First-principles data

When the reaction Si-H* + MoCl5 → Si-MoCl4* + HCl on β-Si3N4(0001) with 6.0 Si-H and 6.0 NH per nm² (1.50 nm² cell) is calculated with optB88-vdW//r2SCAN+rVV10 (remark: r2SCAN+rVV10 missed its lab check on barriers; an approximate top, which may be no true saddle), the transition-state energy (relative to the separated reactants) is 0.50 eV.
We ran r2SCAN+rVV10 on the reaction O-[C6H12BO2]* + MoCl5 → O-MoCl4* + [C6H12BO2]Cl at a full inhibitor layer of pinacolborane (bound by HBpin + H* → BC6H12O2* + H2; 2.7 per nm²), less one molecule per cell, on a-Al$_{2}$O$_{3}$ with a surface OH coverage of 7.2 per nm² (1.11 nm² supercell) (remark: not checked against measurements; an unconfirmed saddle; one patch of a glass that a learned potential made; the slab has a lower form) and found that its transition-state energy (relative to the separated reactants) is -0.32 eV and its activation barrier (from the adsorbed state) is 1.07 eV.
We ran HSE06-D3(BJ)//r2SCAN+rVV10 on the reaction Mo(C6H6)* + H2 → MoH(C6H6)* + H* (with that H on an atom that held the fragment) on Mo(C$_{6}$H$_{6}$)$_{2}$-treated amorphous TiO$_{2}$ (4.1 OH/nm², Mo(C$_{6}$H$_{6}$) adsorbed, C$_{6}$H$_{6}$ released) (1.46 nm² supercell) (remark: not checked against measurements; a lower path may exist; its electronic state is in doubt; one patch of a glass that a learned potential made; the precursor's own reaction is doubtful; the reference surface relaxed to a lower form) and found that its transition-state energy (relative to the separated reactants) is 1.13 eV.
When the reaction Ru(EtCp)2 → C14H17Ru* + H* (by C-H scission, on the surface's metal atoms; Ru(EtCp)2 = bis(ethylcyclopentadienyl)ruthenium) at a full inhibitor layer of butanethiol (bound by BuSH → C4H9S* + ½ H2; 5.7 per nm²) on O-precovered Ru(0001) (θ = 0.25 ML, hcp hollows, 2×2 structure) (1.76 nm² supercell) is calculated with optB88-vdW//r2SCAN+rVV10 (remark: not checked against measurements; from a constrained structure, not a true saddle), the transition-state energy (relative to the separated reactants) is 5.44 eV, the activation barrier (from the adsorbed state) is 6.10 eV and the shift of the transition-state energy by the inhibitor (inhibited less uninhibited surface, each at its best site) is 6.38 eV.
When the reaction MoCl5 → MoCl4* + Cl* at a full inhibitor layer of (dimethylamino)trimethylsilane (bound by SiMe3(NMe2) → SiC5H14N* + ½ H2; 1.9 per nm²) on clean (110) facet of Cu (1.08 nm² supercell) is calculated with optB88-vdW//r2SCAN+rVV10 (remark: not checked against measurements; an unconfirmed saddle; the inhibitors move aside, over an unknown barrier), the transition-state energy (relative to the separated reactants) is -2.44 eV, the activation barrier (from the adsorbed state) is 0.32 eV and the shift of the transition-state energy by the inhibitor (inhibited less uninhibited surface, each at its best site) is 1.20 eV.
When the reaction O-[C5H10F3Si]* + Ru(EtCp)2 → O-Ru(EtCp)* + [C5H10F3Si]EtCp (Ru(EtCp)2 = bis(ethylcyclopentadienyl)ruthenium) at a full inhibitor layer of (dimethylamino)dimethyl(3,3,3-trifluoropropyl)silane (bound by SiMe2(C2H4CF3)(NMe2) + H* → SiC5H10F3* + C2H7N; 2.1 per nm²), less one molecule per cell, on a-SiO$_{2}$ with a surface OH coverage of 4.1 per nm² (1.45 nm² supercell) is calculated with rev-vdW-DF2//r2SCAN+rVV10 (remark: not checked against measurements; a higher saddle may lie on the way; an unconfirmed saddle; one patch of a glass that a learned potential made; the slab has a lower form), the transition-state energy (relative to the separated reactants) is 2.69 eV and the activation barrier (from the adsorbed state) is 3.73 eV.
We ran r2SCAN+rVV10 on the reaction O-[C3H9Si]* + ZrCp(NMe2)3 → O-Zr(C5H5)(NMe2)2* + [C3H9Si]NMe2 (ZrCp(NMe2)3 = (cyclopentadienyl)tris(dimethylamido)zirconium) at a full inhibitor layer of (dimethylamino)trimethylsilane (bound by SiMe3(NMe2) + H* → SiC3H9* + C2H7N; 2.5 per nm²), less one molecule per cell, on a-HfO$_{2}$ with a surface OH coverage of 6.7 per nm² (1.19 nm² supercell) (remark: not checked against measurements; from a constrained structure, not a true saddle; one patch of a glass that a learned potential made) and found that its transition-state energy (relative to the separated reactants) is 0.62 eV and its activation barrier (from the adsorbed state) is 1.76 eV.
We ran r2SCAN+rVV10 on the reaction RuCpEt(CO)2 → Ru(C5H5)(CO)2* + Et* (RuCpEt(CO)2 = dicarbonyl(cyclopentadienyl)(ethyl)ruthenium) at a full inhibitor layer of bis(dimethylamino)dimethylsilane (bound by SiMe2(NMe2)2 → SiC4H12N* + C2H6N*; 1.1 per nm²) on bare TiN(100) (1.78 nm² cell) (remark: not checked against measurements; its electronic state is in doubt; other bonds change too; the inhibitors move aside, over an unknown barrier) and found that its transition-state energy (relative to the separated reactants) is 0.60 eV, its activation barrier (from the adsorbed state) is 1.44 eV, its shift of the transition-state energy by the inhibitor (inhibited less uninhibited surface, each at its best site) is 0.93 eV and its reaction energy (from the separated reactants to the adsorbed products) is -0.65 eV.